| compound | system | functional | remark | result |
|---|---|---|---|---|
| bare, distorted (100) surface of cubic TaN | surface Ta atom (bonded to 5 N, and to I of the adsorbate; 0.6 Å below the adsorbate-free surface's top heavy atom; one of 2 alike) beside reacted HI (split into I (on Ta) and H (on Ta)), coverage 0.65 per nm² | RPBE ΔSCF on r²SCAN+rVV10 geometries | its lab check passed, but had no case like this; the thin slab distorts; the surface is metastable, as it has a lower form; the slab is probably too thin, so it may be 0.4 eV off; other products may be lower | Ta 4f7/2 chemical shift referenced to the substrate's own Ta 4f7/2 line -0.24 eV |
| bare GaAs(110) | Ta atom (bonded to 5 N, and to As of the surface) of intact adsorbed Ta(NMe2)5, coverage 0.74 per nm² | r²SCAN ΔSCF on r²SCAN+rVV10 geometries | not checked against measurements; less sure for a transition metal in a compound | Ta 4f7/2 CLS relative to Ta with 5 N neighbors in gaseous Ta(N(CH3)2)5 0.31 eV; initial-state part of the Ta 4f7/2 shift (relative to Ta bonded to 5 N in gaseous Ta(NMe2)5) 1.69 eV; final-state (screening) part of the Ta 4f7/2 shift (relative to Ta bonded to 5 N in gaseous Ta(NMe2)5) -1.38 eV |
| hydroxyl-terminated α-Al2O3(0001) at a bridging OH coverage of 15.3 nm⁻² | Ta atom (bonded to 4 N, and to O of the surface) of intact adsorbed Ta(NtBu)(NMe2)3, coverage 0.73 per nm² | HSE06 ΔSCF on r²SCAN+rVV10 geometries | not checked against measurements; less sure for a transition metal in a compound | core-level Ta 4f7/2 binding-energy shift (relative to Ta bonded to 4 N in gaseous Ta(NtBu)(NMe2)3) -0.46 eV |
| hydroxylated h-La2O3(0001) with 10.0 OH nm⁻² | Ta atom (in C12H29N3Ta; bonded to 3 N, and to 2 O of the surface) of the adsorbed product of the step O-H* + Ta(NtBu)(NEt2)3 → O-Ta(NtBu)(NEt2)2* + HNEt2, coverage 0.83 per nm² | PBEsol ΔSCF on r²SCAN+rVV10 geometries | not checked against measurements; one of several forms of this termination; the surface is metastable, as it has a lower form; the product may have lower forms; a little less sure, as it converged slowly; less sure for a transition metal in a compound | core-level Ta 4f7/2 binding-energy shift (relative to Ta bonded to 4 N in gaseous Ta(NtBu)(NEt2)3) -1.14 eV |
| pristine Ir(111) | Ta atom (bonded to 5 F, and to Ir of the surface) of intact adsorbed TaF5, coverage 0.98 per nm² | r²SCAN ΔSCF on r²SCAN+rVV10 geometries | not checked against measurements; less sure for a transition metal in a compound | XPS chemical shift of Ta 4f7/2 vs. Ta bonded to 5 F in TaF5(g) (adsorbate-free surface work function added) -4.29 eV; tantalum 4f7/2 chemical shift (initial-state part, relative to tantalum bonded to 5 F in TaF5 vapour, after adding the work function of the surface without adsorbates) -0.61 eV; final-state (FS) term of the Ta 4f7/2 CLS (ref. Ta bound to 5 F in TaF5 gas, adsorbate-free surface WF added) -3.68 eV |
| bixbyite (Ia-3) In2O3 with a hydroxylated (111) face carrying bridging OH at an areal density of 3.4 nm⁻² | Ta atom (in C8H24N4Ta; bonded to 4 N, and to O of the surface) of the adsorbed product of the step O-H* + Ta(NMe2)5 → O-Ta(NMe2)4* + HNMe2, coverage 0.56 per nm² | r²SCAN ΔSCF on r²SCAN+rVV10 geometries | not checked against measurements; the product may have lower forms; less sure for a transition metal in a compound | Ta 4f7/2 CLS relative to Ta with 5 N neighbors in gaseous Ta(N(CH3)2)5 -0.01 eV; initial-state part of the Ta 4f7/2 shift (relative to Ta bonded to 5 N in gaseous Ta(NMe2)5) 0.62 eV; final-state (screening) part of the Ta 4f7/2 shift (relative to Ta bonded to 5 N in gaseous Ta(NMe2)5) -0.63 eV |